First-principles data

At the PET-OMat-S (machine-learned potential) level, a neutral Sb vacancy (VSb) in a sheet of InSbSe3 (pure-element reservoirs, 20-atom supercell) shows an E_f of 2.06 eV.
At the r2SCAN+D3(BJ) level, a neutral S vacancy (site 6 of 8) in W2TiMoS8 [P3m1] (48-atom cell, from the pure elements) shows an E_f of 3.74 eV.
According to DFT (LDA), a neutral Si vacancy (VSi) (site 2 of 2) in GeSiO4 [Pmmm, #47] (pure-element reservoirs, 48-atom supercell) (remark: doubtful: it includes the strain energy of another functional's geometry) has an E_f of 15.09 eV.
According to DFT-r2SCAN, a neutral Co vacancy (VCo) (15-fold site) in Co5Si3 [P63/mcm, #193] (in the cobalt-rich limit, using a cell of 32 atoms) (remark: doubtful) has an E_f of 0.49 eV.
At the DFT-r2SCAN level, neutral antisite S on the Mo sublattice (SMo) (next to 4 S and 2 Se) in Mo3Nb2S7Se3 [Cm, #8] (pure-element reservoirs, 45-atom supercell) (remark: doubtful: it includes the strain energy of another functional's geometry) shows an E_f of 5.46 eV.
At the DFT-r2SCAN level, a neutral In vacancy in MgTiPdIn [P4mm] (32-atom cell, from the pure elements) shows an E_f of 1.62 eV.
According to PET-OMat-S (machine-learned potential), neutral antisite S on the As sublattice (SAs) in Sn4AsSeS2 [P2/m, #10] (pure-element reservoirs, 32-atom supercell) has an E_f of -0.95 eV.
At the DFT-HSE06 level, a neutral Ba vacancy in BaSrZn2 [R3m] (28-atom cell, from the pure elements) (remark: doubtful: it includes the strain energy of another functional's geometry) shows an E_f of 1.48 eV.
According to DFT-HSE06, neutral antisite In on the Ga sublattice (InGa) (next to 2 As and 2 Sb) in Ga2In5AsSb6 [P1, #1] (pure-element reservoirs, 28-atom supercell) (remark: doubtful: it includes the strain energy of another functional's geometry) has an E_f of -0.18 eV.
At the DFT-PBEsol level, neutral antisite Hg on the Cd sublattice (HgCd) (site 4 of 4) in Hg3Cd4MgS8 [P3m1, #156] (pure-element reservoirs, 48-atom supercell) shows an E_f of 0.92 eV.
At the DFT-r2SCAN level, a neutral Ga interstitial in Ag3Ga2Al6 [R-3m] (44-atom cell, from the pure elements) (remark: doubtful) shows an E_f of 2.18 eV.
According to DFT-HSE06, a neutral Se vacancy (VSe) (site 1 of 3) in Sc5GeSe5 [P-1, #2] (pure-element reservoirs, 33-atom supercell) (remark: doubtful: it includes the strain energy of another functional's geometry) has an E_f of 4.49 eV.
According to DFT-r2SCAN, neutral antisite Sc on the Pd sublattice (ScPd) (12-fold site) in Pd5ScS [P4/mmm, #123] (pure-element reservoirs, 28-atom supercell) has an E_f of 0.27 eV.
At the DFT-r2SCAN level, a neutral Bi vacancy (VBi) in AlFeBi2O6 [R-3, #148] (pure-element reservoirs, 40-atom supercell) (remark: not the ground state; doubtful) shows an E_f of 4.63 eV.
According to r2SCAN+SOC, a neutral Ti vacancy in Ti3Te [Pm-3n] (32-atom cell, Ti-rich) (remark: doubtful: it includes the strain energy of another functional's geometry) has an E_f of 1.08 eV.
At the r2SCAN+SOC level, a neutral Te vacancy (VTe) (site 3 of 6) in Mo3TiSe2Te6 [P3m1, #156] (pure-element reservoirs, 36-atom supercell) (remark: doubtful: it includes the strain energy of another functional's geometry) shows an E_f of 2.60 eV.
At the DFT-HSE06 level, a neutral Sr vacancy (VSr) in Cd4Pt2Sr [P42/mnm, #136] (pure-element reservoirs, 28-atom supercell) (remark: doubtful: it includes the strain energy of another functional's geometry) shows an E_f of 3.55 eV.
According to PET-OMat-S+D3(BJ) (machine-learned potential), neutral antisite Al on the Sb sublattice (AlSb) in Al3GaAs3Sb [P3m1, #156] (pure-element reservoirs, 32-atom supercell) has an E_f of 1.94 eV.
At the N12 level, neutral N in an interstitial position (N_i) in Mo6WTa5 [Immm, #71] (pure-element reservoirs, 24-atom supercell) (remark: doubtful: it includes the strain energy of another functional's geometry) shows an E_f of -0.58 eV.
At the DFT-PBEsol level, the neutral As self-interstitial (As_i) in BiLa4AsSe2 [P2/m, #10] (pure-element reservoirs, 32-atom supercell) shows an E_f of 1.64 eV.
At the DFT-PBEsol level, a neutral H interstitial in Cd5HgSSe5 [R3] (24-atom cell, from the pure elements) shows an E_f of 1.40 eV.
At the DFT (LDA) level, a neutral Sn vacancy (VSn) (site 3 of 4) in Sn4SiGe5 [Cm, #8] (pure-element reservoirs, 30-atom supercell) shows an E_f of 1.62 eV.
At the MS2 level, a neutral Nb vacancy (VNb) (site 2 of 2) in alpha-NbO2 (in the niobium-rich limit, using a cell of 48 atoms) (remark: doubtful: it includes the strain energy of another functional's geometry) shows an E_f of 3.31 eV.
According to DFT-HSE06, neutral antisite vanadium on the Cr sublattice (site 1 of 2) in VMoCr2O6 [R3, #146] (pure-element reservoirs, 40-atom supercell) (remark: doubtful: it includes the strain energy of another functional's geometry) has an E_f of -0.82 eV.